Crystal, System, Theory, Remark, ²⁷Al isotropic hyperfine coupling constant [MHz], ²⁷Al dipolar hyperfine coupling b (A∥ = a_iso + 2b) [MHz]
wurtzite AlN, "Ge(Al)–Ge(Al) complex, charge +1, spin 1/2, about Cs symmetry, nucleus: Al with 4 N at 1.88 to 1.90 Å, 3.16 Å from the atom with the most spin, mean of 2 alike", DD-PBE0 on HSE06 geometries, this charge is never the stable one; the isotropic part lacks core polarization, 13.7, 0.83